First-principles data

formula  case  theory  remark  ¹⁷O quadrupolar coupling constant C_Q [MHz]
amorphous InGaZnO4 with a low mass density of 5.24 g cm⁻³  O atom (bonded to 1 In and 2 Ga at 1.82 to 2.25 Å), quenched structure 6, no defects  HSE06 on r2SCAN geometries  such values missed their lab check; a learned potential made the glass  5.17